amorphous oxide with a metal composition of In:Ga:Zn = 4:2:3, O atom (bonded to 2 In and 1 Zn; to 3 In and 1 Zn without the defect; 3.00 Å from the defect) at an O vacancy with one H 2.8 Å away (charge -1; as H on metal; the missing O was bonded to 3 In; the metals nearest to the vacant site are In at 1.9 Å, In at 2.0 Å, In at 2.5 Å, In at 3.1 Å and In at 3.2 Å) by HSE06 on r2SCAN geometries (remark: such values missed their lab check; a learned potential made the glass; metals trap two of the electrons, and in HSE06 such forms are almost never as stable as charge +1; the sign means little, as η is near 1) → quadrupole coupling C_Q of ¹⁷O -3.16 MHz
adsorbate-free Si₀.₅Ge₀.₅(001)-2×1, band of the symmetric C-H stretch of CH3 bonded to Si (one mode per cell) at the reacting site after the step SiH3CH3(g) → SiH2CH3* + H* (at the two atoms of one dimer (bare Si and bare Si)), 2.5 nm² supercell by GGA-PBEsol (remark: the product may have lower forms) → harmonic wavenumber 2953 cm-1
Cl-atom loss on electron ionization of gaseous BCl₂(NiPr₂) (products: BCl(NiPr₂)⁺ + Cl + 2 e⁻) by ωB97M-V//ωB97X-D3(BJ) (remark: not checked against measurements) → thermochemical threshold energy at 0 K 10.91 eV
aqueous cleavage of the Si-O bond of Si(OH)3-OB(OH)3⁻ (a cluster model of borosilicate glass) by two HF, reactants plus 3 explicit H2O, preformed etchant complex conc. 1 M, associative mechanism by ωB97M-V/SMD//B3LYP-D4 (remark: this method missed its lab check) → Gibbs energy of the product complex relative to the separated reactants (25 °C) -19.7 kJ/mol
near-interfacial O_i defect in an a-HfO₂/a-SiO₂ stack, on the amorphous HfO₂ side of interface 1 at 1.3 Å, 3 Hf neighbours in the +1 state and 1 Hf + 1 Si in the -2 state by TASK (remark: one site in one model; a metastable level in HSE06; the glass itself may hold the carrier; includes a wider rearrangement of the stack; not converged with the cell's size; its depth differs with its charge; the same calculation in HSE06 missed its lab check) → transition level above valence band of amorphous HfO2 (-1/-2) 0.59 eV
amorphous InGaZnO₄ surface carrying 6.9 × 10¹⁴ OH/cm², band of the symmetric Si-O stretch of O bonded to Ga and Si (mixed with the Ga-O stretch of O bonded to Ga and Si; one mode per cell) at the reacting site after the step O-H* + O-SiH2(NEt2)* → (O)2SiH2* + HNEt2 (earlier: SiH2(NEt2)2 binds at O-H and loses NEt2 as HNEt2), 1.2 nm² supercell by r2SCAN+rVV10 (remark: one small patch, and a learned potential made the glass; the product may have lower forms) → mean length of the stretching bonds 1.628 Å, Cartesian force constant between the bond's two atoms (along the bond) 26.5 eV/Å², share of the named motion in the band 57 %
amorphous Ga2O3, Ga atom (bonded to 6 O at 1.95 to 2.07 Å), defect-free, quenched sample 7 by LAK on r2SCAN geometries (remark: such values missed their lab check; a learned potential made the glass) → quadrupole coupling C_Q of ⁷¹Ga -6.2 MHz
α-cristobalite SiO₂(101) surface with 4.9 single silanol groups per nm², band of the C-C stretch of CH2 bonded to C and N (2 modes per cell) at the reacting site after the step O-H* + SiMe3(NC4H8) → O-SiMe2(NC4H8)* + CH4, 1.6 nm² supercell by rev-vdW-DF2 (remark: such values missed their lab check in r2SCAN+rVV10; the product may have lower forms) → harmonic wavenumber (intensity-weighted mean) 950 cm-1
oxygen interstitial (O_i) in amorphous In-Zn oxide with In:Zn = 2:1, at a site where it rests at charge 0 as a peroxide ion, with O bonded to In at 2.16 Å, In at 2.36 Å, In at 2.43 Å, In at 2.57 Å, and O bonded to In at 2.20 Å, In at 2.31 Å, Fermi level at the conduction band minimum, against ½O2 by HISS (remark: a learned potential made the glass; not checked against measurements, and a related check on crystals missed; one site in one model; includes a lasting rearrangement of the glass) → formation energy (charge 0) 0.85 eV
ruthenium cluster (2 atoms) on α-phase Al₂O₃(0001) (fluorinated, 15.3 μ-F per nm²), most stable configuration found, no reaction with the surface by HSE06+D3(BJ)//r2SCAN+rVV10 (remark: the same calculation in r2SCAN+rVV10 missed its lab check) → binding energy per atom against isolated adatoms (positive if bound) 0.91 eV, energy to detach one atom as an isolated adatom 1.82 eV, binding energy per atom against free atoms (positive if bound) 1.22 eV
HBr on Cl-terminated Ge(111), all top-layer Ge dangling bonds capped by Cl, non-dissociative adsorption, θ = 0.80 nm⁻² by r2SCAN+rVV10 → deformation energy of the surface 0.00 eV, deformation energy of the adsorbate 0.00 eV, interaction energy of the deformed adsorbate and surface -0.16 eV, nonlocal dispersion term of the adsorption energy -0.08 eV, zero-point energy change on adsorption 0.02 eV, highest harmonic wavenumber of the adsorbate 2598 cm-1
2H-MoSe2 (P63/mmc) with Sn on 4.17% of the Mo sites (6.7×10²⁰ cm⁻³), bulk layered crystal, periodic array of neutral dopants, at the undoped r2SCAN+rVV10 lattice, no spin-orbit coupling by LAK on r2SCAN+rVV10 geometries (remark: not checked against measurements) → shift on doping of the lowest level into which the conduction band edge splits (majority spin) -0.326 eV, spectral weight of the lowest level into which the conduction band edge splits (majority spin) 11 %, shift on doping of the second-lowest level into which the conduction band edge splits (majority spin) -0.091 eV, spectral weight of the second-lowest level into which the conduction band edge splits (majority spin) 50 %, shift on doping of the third-lowest level into which the conduction band edge splits (majority spin) 0.168 eV, spectral weight of the third-lowest level into which the conduction band edge splits (majority spin) 17 %
SiO2 on Si(001) (model 3), Si atom (bonded to 2 O at 1.64 Å, 1 N at 1.68 Å and 1 Si at 2.29 Å; bonded to the added N; 0.6 Å into the Si from the interface) at a regular Si-Si bond with added NH (charge 0; 1.2 Å into the Si from the interface) in a stack by HSE06 ΔSCF (remark: atoms' shifts narrowly missed their lab check; one small model of the interface; the frozen core made Si's shifts 12% too large in test molecules) → core-level Si 2p binding-energy shift (relative to the same atom without the defect) 0.31 eV
pristine copper (100) substrate, surface Cu atom (bonded to 8 Cu, and to F of the adsorbate; 0.1 Å above the adsorbate-free surface's top heavy atom; one of 2 alike) beside adsorbed atomic F, 0.99 nm⁻² coverage by r2SCAN ΔSCF on r2SCAN+rVV10 geometries (remark: its lab check passed, but had no case like this) → core-level Cu 2p3/2 binding energy (from the Fermi level, calibrated to one measured line) 932.17 eV, core-level Cu 2p3/2 binding-energy shift (relative to the substrate's own line) -0.64 eV, initial-state part of the Cu 2p3/2 shift (relative to the substrate's own line) -0.71 eV, final-state (screening) part of the Cu 2p3/2 shift (relative to the substrate's own line) 0.07 eV
bare In0.5Ga0.5As(110), recoil ejection of As from the surface, kick 25° from the outward normal at a random open azimuth to the As atom, which has 2 As-In and 1 As-Ga bonds to the surface and is outermost, 1.46 nm² cell at 0 K by RPBE on r2SCAN geometries (remark: not checked against measurements) → frozen-atom removal energy (to take neutral As far away with every atom frozen) 4.52 eV
SiH₂I₂(a) → SiH₂I(a) + I(a) on Si-terminated CoSi₂(111) predosed to a coverage of 5.4 Co atoms/nm², 1.12 nm² surface supercell by harmonic transition-state theory on rev-vdW-DF2 (remark: this method missed its lab check on clean surfaces' barriers; an adsorbed state may be short-lived; it may split as it lands; the saddle has no imaginary mode on a rigid slab; the barrier may be too low, as DFT didn't follow the whole path; an earlier saddle may be higher) → log10 of the forward rate constant in s⁻¹ (200 °C) 10.7, log10 of the forward rate constant in s⁻¹ (300 °C) 11.0, log10 of the forward rate constant in s⁻¹ (400 °C) 11.2